First-principles data

- ZrSi3Ge4 (space group R3m): r2SCAN meta-GGA orientationally averaged effective hole mass (harmonic average) 0.244 mₑ
- Y4AsBiSb2 (space group Cmmm): rev-vdW-DF2 (remark: doubtful: it includes the strain energy of another functional's geometry) excess enthalpy over a mechanical mixture of Cmmm Y4AsSb3 and Cmmm Y4AsBi3 -7.099 meV/atom
- kesterite-type Cu2ZnGeS4, -3% biaxial strain parallel to (110): rev-vdW-DF2 strain energy E_s 15.23 meV/atom, average of the two in-plane principal stresses (tension taken as positive) -4.279 GPa
- MgAg2SnSe4 (space group I-42m): HSE06 hybrid DFT ΔH_f -0.60 eV per atom
- InAl3Sb4 (space group I-42m), biaxially strained by +2% in the (100) plane, cell otherwise fixed: r2SCAN meta-GGA lowest ω_opt(Γ) (< 0 if imaginary) 63.22 cm^-1
- BaSn2I6 (space group R-3m): rVV10 (remark: without LO-TO splitting) highest Γ-point phonon frequency 137 cm^-1
- TaCo2Al (space group Fm-3m), -1.5% biaxial strain in the (001) plane: EAM (force field) (remark: without LO-TO splitting) highest Γ-point phonon frequency 280 cm^-1
- NbHfC (space group P3m1), with the lattice vectors of NbWC: DFT (PBEsol) (ρλ)_ab 7.878 10⁻¹⁶ Ω m², ρλ figure of merit for c-axis transport 10.89 10⁻¹⁶ Ω m²
- Ta2Se5 (space group C2/m): MS-PBEl cell volume per atom 35.9 Å³/atom
- MnSnBr6 (space group R-3): HISS largest atomic spin magnetic moment 4.707 μ_B
- AuCu2AsTe4 (space group I-42m), on the lattice of AgCu2AsTe4: HSE06 hybrid DFT calculated band gap 0.00 eV
- KRb2BP2 (space group I4/mmm): r²SCANh calculated band gap 1.99 eV
- Ba3Ca (space group P-6m2): DFT (PBEsol) ρλ figure of merit for c-axis transport 29.38 10⁻¹⁶ Ω m²
- AgTaCl6 (space group R-3), biaxially strained by +1.5% in the (0001) plane, cell otherwise fixed: BEEF-vdW strain energy E_s 0.607 meV/atom, average of the two in-plane principal stresses (tension taken as positive) 0.494 GPa
- CaHOBr (space group P6_3mc): HSEsol+SOC (remark: without LO-TO splitting) highest Γ-point phonon frequency 3747 cm^-1
- MgAs2P2 (space group P2_1/c): BEEF-vdW (remark: doubtful: the gap is so narrow that the bands may be inverted) orientationally averaged effective hole mass (harmonic average) 0.288 mₑ